formula & symmetry & case & functional & remark & ΔE$_{sub}$ [eV] \\
\hline
SrIrZnO5 & C2/c & Cu substituting for Zn, 1 in 4 & PET-OMat-S (machine-learned potential) & - & 1.5 \\
InGa3N2As2 & Pm & Sn substituting for As (next to 3 Ga and 1 In), 1 in 8 & BEEF-vdW & doubtful: it includes the strain energy of another functional's geometry & 1.7 \\
YFeSi & P4/nmm & La substituting for Y, 1 in 8 & PBEsol & - & 0.4 \\
C2 Hf3 N4 Zr3 & P3m1 & O incorporated on the C sublattice (next to 6 Zr), 1 in 6 & rMS-RPBEl & doubtful: it includes the strain energy of another functional's geometry & -3.0 \\
C1 In1 Sc3 & R$\bar{3}$m & B incorporated on the C sublattice, 1 in 7 & r²SCAN & - & 1.8 \\
niobium(II) sulfide (NbS) & P3m1 & B incorporated on the S sublattice, 1 in 18 & PBEsol & - & 0.7 \\
Hf4S4SeTe3 & P3m1 & P substituting for S (site 2 of 4), 1 in 12 & HSE06+D3(BJ) & - & 2.5 \\
C11b Cr2Al & I4/mmm & Cu substituting for Cr, 1 in 18 & r²SCAN+rVV10 & - & 0.2 \\
C6 Mn23 & Fm$\bar{3}$m & Fe incorporated on the Mn sublattice (3-fold site), 1 in 23 & PBEsol & doubtful & 0.2 \\
tin(IV) sulfide (SnS$_{2}$) & Fd$\bar{3}$m & Te incorporated on the S sublattice, 1 in 32 & PBEsol & - & 0.8 \\
BaNi4O8 & R-3m & Sn substituting for Ni (site 1 of 2), 1 in 8 & OFR2 & doubtful: it includes the strain energy of another functional's geometry & -1.7 \\
Al3 Ga4 In1 Sb8 & R3m & Pb incorporated on the Ga sublattice (site 4 of 4), 1 in 16 & PET-OMat-S (machine-learned potential) & - & 0.9 \\
Hf1 Ni2 Si2 & I4/mmm & Sn incorporated on the Si sublattice, 1 in 10 & r²SCAN & - & 2.2 \\
alpha-iron disilicide & - & Pt incorporated on the Si sublattice, 1 in 16 & MS-PBEl & doubtful: it includes the strain energy of another functional's geometry & 0.1 \\
Ge6 S1 Se3 Te2 & P1 & Sb incorporated on the Te sublattice (site 2 of 2), 1 in 8 & r²SCAN & doubtful: it relaxed to a cell whose proportions differ from the given one's by over 8% & 0.6 \\
wolframite-type InVO4 & P2/c & Zr substituting for In, 1 in 4 & r²SCAN & - & -5.4 \\
B6 Nb1 V4 & Cmmm & Mo incorporated on the vanadium sublattice (site 2 of 2), 1 in 16 & MACE-MPA-0 (machine-learned potential) & - & 0.5 \\
stibioclaudetite (SbAsO$_{3}$) & - & Zn incorporated on the Sb sublattice, 1 in 8 & MACE-MPA-0+D3(BJ) (machine-learned potential) & - & 1.3 \\
Ge5 La8 Te1 & I$\bar{4}$ & Sn incorporated on the Ge sublattice (site 1 of 2), 1 in 10 & PBEsol & - & 0.2 \\
Mo6 Ti1 V1 & P4/mmm & Zr incorporated on the vanadium sublattice, 1 in 4 & MACE-MPA-0 (machine-learned potential) & - & 0.5 \\
ZrNi2Si2 & I4/mmm & Pb substituting for Ni, 1 in 10 & r²SCAN & - & 4.8 \\
Cu2 Mg1 O3 & Pmmn & Al incorporated on the Mg sublattice, 1 in 8 & optPBE-vdW & doubtful: it includes the strain energy of another functional's geometry & -0.9 \\
zirconium trisulphide (ZrS$_{3}$) & P2$_{1}$/m & Mn incorporated on the S sublattice (site 1 of 3), 1 in 24 & PET-OMat-S (machine-learned potential) & doubtful: it includes the strain energy of another functional's geometry & 1.1 \\
Pd2 V3 & I4/mmm & W incorporated on the vanadium sublattice (13-fold site), 1 in 15 & r²SCAN & - & 0.6 \\
graphite (C) & P63/mmc & Zn substituting for C (site 1 of 2), 1 in 48 & MS0 & doubtful: it includes the strain energy of another functional's geometry & 10.1 \\
mullite-type Bi$_{2}$Al$_{4}$O$_{9}$ & - & In incorporated on the Al sublattice (6-fold site), 1 in 8 & HSE06 & - & 4.6 \\
As1 Au1 Sr1 & P6$_{3}$/mmc & Ge incorporated on the As sublattice, 1 in 8 & PBEsol & doubtful & 0.7 \\
AgCuS & Cmcm & Se substituting for S, 1 in 8 & HSE06 & doubtful: it includes the strain energy of another functional's geometry & 0.1 \\
Nb1 Pd14 Zn1 & P4/mmm & Li incorporated on the Pd sublattice (site 1 of 5), 1 in 28 & MACE-MPA-0 (machine-learned potential) & - & -1.1 \\
C14 Be2W & P63/mmc & Ta substituting for W, 1 in 12 & LDA & doubtful: it includes the strain energy of another functional's geometry & 0.3 \\
Fe5CoPt4 & Pmmm & Pd substituting for Co, 1 in 4 & PET-OMat-S (machine-learned potential) & - & -0.3 \\
As2 Ga2 In5 Sb5 & Cm & Ge incorporated on the In sublattice (site 3 of 5), 1 in 15 & PBEsol & - & 0.7 \\